compound; symmetry; case; method; remark; result
In2O3(111) (bixbyite, Ia-3, clean surface); -; "etch step *OH + *OH → *O + H2O(g) (H2O forming from OH and a neighbouring OH; once the site has reacted with 2 HCl), 1.78 nm² slab model"; r2SCAN+rVV10; the initial surface may have a lower form; "position of the slab's highest filled level prior to reaction, with the vacuum level set to zero -6.45 eV; energy of the lowest unoccupied state of the initial slab, referenced to vacuum -5.04 eV"
the reaction Ru(CO)4* → Ru(CO)3* + CO* on Ru/Si-terminated CsCl-type RuSi(110) precovered with 6.2 CH3 per nm²; -; 0.97 nm² cell; RPBE//rev-vdW-DF2; "the surface itself rearranges; the layer rearranges into a higher form than its reference, and a lower one may exist; no saddle, as the path falls straight to the products; the top lies below the separated reactants or products"; highest energy on the proposed pathway, relative to the vapour-phase reactant -0.24 eV
cleavage of SiH4* into SiH3* + H* on a CoSi2(111) slab terminated by Si and pre-covered by 1.8 PF3 per nm²; -; lateral cell area: 1.12 nm²; rev-vdW-DF2; not checked against measurements; reaction energy with each species adsorbed separately -0.85 eV
TaN; P-62m, no. 189; ε-phase, [2-1-10] tension, all other stress components relaxed; r²SCAN; not checked against measurements; engineering tensile strain at peak stress 20 %
HfC; Fm-3m, no. 225; In_{C} center; optB86b-vdW on r2SCAN geometries; not checked against measurements; heat of solution of indium (references: bulk In, diamond-phase carbon) 6.53 eV
bare monoclinic HfO2(001); -; "C atom (bonded to H, 2 C and Ru, and to Hf of the surface; one of 2 alike) of intact adsorbed RuCp2, coverage 0.95 per nm²"; r2SCAN+rVV10; "the surface is metastable, as it has a lower form; a bond of the surface opens"; "bond distance R(C–H) 1.08 Å; min. C-C bond distance 1.43 Å; max. C-C bond distance 1.47 Å; bond distance R(C–Ru) 2.15 Å; d(C–Hf_surf) 2.67 Å; z − z(top heavy atom of the adsorbate-free surface) 1.7 Å"
(0001) surface of ruthenium with every fcc hollow occupied by one hydrogen atom; -; "C atom (in C16H40N4Ta, which has no bond to the surface; bonded to N and 3 C) of reacted Ta(NtBu)(NEt2)3 (turned into C16H40N4Ta (with H from the slab, with no bond to the surface)), adsorption density 0.63 nm⁻²"; r2SCAN+rVV10; other products may be lower; "bond distance R(C–N) 1.44 Å; bond length d(C-C) 1.53 Å; z − z(top heavy atom of the adsorbate-free surface) 7.8 Å"
V_Ga near the interface of pseudomorphic Al0.5Ga0.5N on GaN(0001); -; depth 4.1 Å in Al0.5Ga0.5N from interface 1, GaN Ga-face (0001) contacting Al0.5Ga0.5N, bonded to 4 N; TASK; "one site in one model; a broken-symmetry spin state; the same calculation in HSE06 missed its lab check"; effective correlation energy U_eff at charge state 0 0.84 eV
the reaction SiH2OH* → SiH2* + OH* on Si-terminated Mo5Si3(110); -; -; r2SCAN+rVV10//rev-vdW-DF2; not checked against measurements; reaction energy with each species adsorbed separately 0.41 eV
Hf_Zn-doped Zn2SnO4 (P4122) at 12.5% site fraction, 3.1×10²¹ Hf/cm³; -; ordered neutral dopants, site CN = 6 (O neighbors), undoped-host lattice (r2SCAN), site sym. 1, w/o SOC; TASK on r2SCAN geometries; "not checked against measurements; another form is close in energy, and other methods may prefer it"; "calculated band center of the lowest impurity band in the band gap, measured from the valence band maximum 0.17 eV; calculated E_min(IB) − E_VBM for the lowest in-gap impurity band 0.05 eV; calculated lowest gap impurity band, upper edge above the VBM 0.29 eV; lowest in-gap IB filling 100 %; Hf character of the lowest in-gap impurity band 1 %; weight on atoms neighboring Hf of the lowest impurity band in the band gap 9 %"
Zn at the Σ9 symmetric tilt GB in fcc Ir with boundary plane (114) and tilt axis [1-10]; -; substitutional solute on the Ir site, 3.19 atoms nm⁻²; PBEsol + Landauer transport; "the same calculation in r2SCAN missed its lab check on pure metals' clean boundaries; a lower structure may exist; may not be converged"; "ΔRA relative to the clean boundary 0.090 fΩ m²; RA product 0.633 fΩ m²; average probability of electron reflection 56.6 %; area-normalized Landauer conductance 0.8949 ×10¹⁵ S/m²"
wurtzite GaN; -; (As_{N}–Cd_{Ga}) defect complex, 0 charge state, S = 1/2, symmetry close to Cs; DD-PBE0 on HSE06 geometries; -; "combined contribution of all arsenic atoms to the net spin magnetisation 0.47 electrons; combined contribution of all cadmium atoms to the net spin magnetisation 0.10 electrons; combined contribution of all gallium atoms to the net spin magnetisation 0.04 electrons; combined contribution of all nitrogen atoms to the net spin magnetisation 0.39 electrons"
hexagonal BN; -; (O_{N}–H_{i}) defect complex, at the measured lattice, charge 0, Cs symmetry, local vibrational mode: the only one, mainly a stretch of B-H; r²SCAN; the neighbours' giving way would lower it by roughly 1%; "anharmonic fundamental frequency in the independent-mode approximation 2578 cm⁻¹; anharmonic first-overtone frequency 5090 cm⁻¹; anharmonic fundamental frequency with H replaced by D 1904 cm⁻¹; frequency ratio r = ω_H/ω_D including anharmonicity 1.354; relative anharmonic shift from the harmonic wavenumber -2.7 %"
hydroxylated α-cristobalite SiO2(101) (single silanols, 4.9 OH/nm²); -; "reaction Zr-O-H* + ZrCl4 → Zr-O-ZrCl3* + HCl (next cycle's ligand exchange; following O-H* + ZrCl4 → O-ZrCl3* + HCl and then O-ZrCl3* + H2O → O-ZrCl2(OH)* + HCl and then O-ZrCl2(OH)* + H2O → O-ZrCl(OH)2* + HCl and then O-ZrCl(OH)2* + H2O → O-Zr(OH)3* + HCl; the grafted Zr is bonded to one O and one OH of the surface), lateral cell size 1.63 nm²"; transition-state theory on HSE06-D3(BJ)//r2SCAN+rVV10; "r2SCAN+rVV10 missed its lab check on barriers; a lower path may exist; the products lie above the transition state"; "log10(k/s⁻¹) from the adsorbed state at 100 °C -0.9; log10(k/s⁻¹) from the adsorbed state at 200 °C 2.0; log10(k/s⁻¹) from the adsorbed state at 300 °C 3.9; log10(k/s⁻¹) from the adsorbed state at 400 °C 5.2"
product complex of the gas-phase abstraction Ti(N(CH3)2)2Cl2 + SiH3 → Ti(N(CH3)2)2Cl + SiH3Cl; -; S = 1/2; ωB97X-D3(BJ); -; "S_rel (298 K, 1 bar, separated reactants as zero) -142.3 J/(mol K); sum of Hirshfeld atomic charges Σq over the fragment from reactant 1 -0.17 e; net spin population on the first reactant fragment 0.99"
Co; P63/mmc; free-standing 1.52 nm diameter [2-1-10] nanowire, 43 atoms per repeat; RPBE on rescaled PBEsol geometries; a lower magnetic state may have been missed; "maximum atomic magnetic moment 1.83 μB; lowest signed atom-resolved magnetic moment (positive along the largest moment) 1.60 μB; net total of the atom-resolved magnetic moments (43-atom cell) 73.67 μB"
interstitial H near the interface of amorphous Al2O3 on SnO(001); -; z = 4.9 Å into a-Al2O3 (z = 0 at interface 2), nearest bonded atoms 1 O at q = +1 and 2 Al at q = -1; HSE06+D3(BJ); "one site in one model; one charge is only metastable; its depth differs with its charge; this method missed its lab check; includes rebonding"; total mass-weighted displacement, +1/-1 10.0 amu^½ Å
HfZrO4; Pc; Rh on Hf's site, net spin 1 μB at charge -4 and 0 μB at charge -5, in a metastable form at charge -4; HISS; "it has rearranged away from the named sites; one charge is never the lowest (negative U); such barriers missed their lab check, and real ones can be far lower"; "classical electron trapping barrier from configuration-coordinate potential energy curves, defect charge -4 before capture 0.02 eV; Marcus electron-capture barrier, q = -4 0.02 eV"
wz-GaN with a cation-site Gd concentration of 33.3%; -; (0001) thin film, -1% epitaxial strain, one Ga32Gd16N48 SQS supercell, lowest unconstrained path found for ferroelectric switching of 48 f.u.; r2SCAN+rVV10; "not checked against measurements; may be too low"; energy barrier for polarization reversal 50.7 meV per formula unit
Sb-doped diamond (Fd-3m) with [Sb] = 1.4×10²¹ cm⁻³ (0.781 at.% on C sites); -; periodic neutral impurities, r2SCAN lattice of the undoped host, spin-orbit coupling neglected; HSE06 on r2SCAN geometries; "this method missed its lab check; the mass is rough, as the band is strongly mixed"; "electron Drude effective mass 0.421 m0; intraband plasma frequency 2.13 eV"
CdI2-type HfS2; -; Pt_{Hf} center; DD-RSH-CAM; -; "minimum Pt–S interatomic distance in charge state 0 2.42 Å; Pt off-site displacement, q = 0 0.00 Å; minimum Pt–S interatomic distance in charge state -1 2.41 Å; Pt off-site displacement, q = -1 0.00 Å; minimum Pt–S interatomic distance in charge state -2 2.38 Å; Pt off-site displacement, q = -2 0.06 Å"
AlAs; F-43m, no. 216; interstitial H at the Al core of the 30° Shockley partial, Burgers vector 1/6⟨112⟩, line along ⟨110⟩, glide plane (111), core structure: glide set, with its core atoms paired along the line, one defect per 16.1 Å of line; HSE06 on r2SCAN geometries; not checked against measurements; "equilibrium charge state q at the dislocation core for E_F = E_VBM + E_g/2 1 e; most stable charge state in the bulk with the Fermi level at mid-gap -1 e; bulk defect level (+1/-1) above E_v 1.04 eV"
amorphous InGaZnO4 with 6.9 OH per nm²; -; "O atom (in C5H8InO3; bonded to C and In; one of 2 alike) of the adsorbed product of the step O-In(acac)2* + H2O → O-In(OH)(acac)* + Hacac (earlier: In(acac)3 binds at O-H and loses acac as Hacac), coverage 0.86 per nm²"; HSE06 ΔSCF on r2SCAN+rVV10 geometries; "its lab check passed, but had no case like this; one small patch, and a learned potential made the glass; the surface is metastable, as it has a lower form; the product may have lower forms"; O 1s relative binding energy (substrate line set to zero) 1.67 eV
gas-phase dissociative electron attachment e⁻ + MnCp(CO)2(CNMe) → Mn(CO)2(CNMe) + Cp⁻; -; CNMe: methyl isocyanide; B2GP-PLYP-D3(BJ)//ωB97X-D3(BJ); "not checked against measurements; the double hybrid and the other functionals disagree; spin-contaminated"; 0 K thermochemical threshold energy 4.65 eV
Ga2O3 (amorphous); -; "Ga atom (with a share of the trapped electrons; neighbours O at 1.88, 1.97, 1.97 and 2.19 Å; nearest metal Ga at 2.41 Å; 3.28 Å from the defect) at interstitial H (charge -1; as a hydroxyl; nearest metals Ga at 2.4 Å, Ga at 2.5 Å, Ga at 2.7 Å, Ga at 3.3 Å and Ga at 3.3 Å)"; HSE06 on r2SCAN geometries; "such values missed their lab check; a learned potential made the glass; metals trap two of the electrons; includes a lasting rearrangement of the glass"; "⁷¹Ga quadrupolar coupling constant C_Q -28.6 MHz; EFG asymmetry parameter η 0.37"
gas-phase abstraction Cu(P(CH3)3)(acac) + Cl → Cu(P(CH2)(CH3)2)(acac) + HCl; -; acac: acetylacetonate; PBE0-D3(BJ)//ωB97X-D3(BJ); "the same calculation in ωB97M-V missed its lab check on activation energies; the saddle lies below the separated products"; enthalpic barrier at 298 K from infinitely separated reactants along the doublet reaction path -68.6 kJ mol⁻¹
hydrogen interstitial (H_i) in the vicinity of the bixbyite In2O3(001)–amorphous Al2O3 interface; -; 0.9 Å into the bixbyite In2O3 from interface 1, bonded to 1 O at charge +1, bonded to 1 Al + 1 In at charge -1; TASK; "one site in one model; shallow levels aren't counted; includes a wider rearrangement of the stack; its depth differs with its charge"; q (stable for all E_F in the bixbyite In2O3 gap) 1 e
the reaction Mo(PF3)6* → Mo(PF3)5* + PF3* on Mo(110) precovered with 4.6 N per nm²; -; 1.75 nm² cell; harmonic transition-state theory on RPBE//rev-vdW-DF2; "the layer rearranges into a higher form than its reference, and a lower one may exist; an adsorbed state may be short-lived; the search may have missed a lower arrangement of the layer; only an estimate, as no saddle converged"; log10 of the backward rate constant in site⁻¹ s⁻¹ at 300 °C and unit coverages -8.7
interstitial H near the interface of Al2O3 on Al0.25Ga0.75N(0001); -; 5.0 Å into the Al0.25Ga0.75N from interface 2, the N face, (000-1), of Al0.25Ga0.75N against Al2O3, bonded to 1 N at charge +1, bonded to 2 Al + 1 Ga at charge -1; HISS; "one site in one model; shallow levels aren't counted"; "stable charge state q at E_F = E_V (Al0.25Ga0.75N) 1 e; stable charge state for the Fermi level at the Al0.25Ga0.75N conduction band minimum -1 e"
Mg3CdTe4; P-43m, no. 215; Si_{Te} center, atomically ordered alloy, growth limit most favourable to defect formation, silicon and tellurium chemical potentials of 0 and -1.03 eV, respectively, measured from the elements; r2SCAN+rVV10 with HSE06 band edges; "an unsure finite-size correction; not checked against measurements"; E_form at the VBM (q = +4) 1.32 eV
diamond cubic Si; Fd-3m, no. 227; (C_{Si}–N_{i}) defect complex, spin magnetic moments of 1 and 0 μB in charge states 0 and -1, respectively; HSE06; such energies were too low in their lab check; "vertical optical ionization energy, electron to the conduction band, initial charge state -1 0.33 eV; vertical optical emission energy, defect to valence band, charge -1 before capture 0.81 eV; vertical valence-band-to-defect transition energy, initial charge 0 1.14 eV"
hydroxylated hexagonal (wurtzite) ZnO(10-10) with terminal OH at 3.0, bridging OH at 3.0 and H2O at 3.0 per nm²; -; "Zr atom (in Cl3Zr; bonded to 3 Cl, and to 3 O of the surface) of the adsorbed product of the step O-H* + ZrCl4 → O-ZrCl3* + HCl, adsorption density 0.75 nm⁻²"; r2SCAN+rVV10; the product may have lower forms; "length of the shortest zirconium–chlorine bond 2.39 Å; maximum Zr–Cl bond length 2.49 Å; shortest adsorbate–surface Zr–O distance 2.03 Å; maximum Zr–O bond distance to the substrate 2.25 Å; z − z(top heavy atom of the adsorbate-free surface) 0.6 Å"